First-principles data

Q: What does DFT (PBEsol) give for Al9Ta2Ti (C2/m)?
A: The formation energy is -0.36 eV/atom.

Q: What does DFT (PBE) give for Pt2Fe12SiGe (I4/mmm)?
A: The formation energy is -0.13 eV/atom.

Task: estimate the PET-MAD-S 1.6+D3(BJ) (machine-learned potential) result for ZnCdTe2 (Pmn21).
Answer: formation energy -0.54 eV/atom

Task: estimate the SevenNet-0 (machine-learned potential) result for AlGa5As6 (Cm).
Answer: formation energy -0.38 eV/atom

Q: What does DFT (r2SCAN) give for AlScGa2In2N6 (P1) (remark: doubtful: it includes the strain energy of another functional's geometry)?
A: The formation energy is -0.78 eV/atom.

Q: What does MACE-MPA-0 (machine-learned potential) give for Cd2Hg2LuEu3 (P-4m2)?
A: The formation energy is -0.42 eV/atom.

Task: estimate the DFT (PBE) result for ZnTl2I3Cl (P21).
Answer: formation energy -0.86 eV/atom

Q: What does WC give for VHfO4 (Pc)?
A: The formation energy is -3.07 eV/atom.